We ran SCAN on Nb6PdPt in Pm-3, cubic (remark: doubtful: it includes the strain energy of another functional's geometry) and found that its ΔE_mix vs. Pm-3n Nb3Pt and Pm-3n Nb3Pd is -1.550 meV/atom.